DFT results

1. rhombohedral Y3ScO6 (R-3, rhombohedral), substitutional Mn impurity at the Y site, doped with 16.7% manganese: WC net spin magnetisation per cell 4 μ_B, maximum local spin moment 3.596 μ_B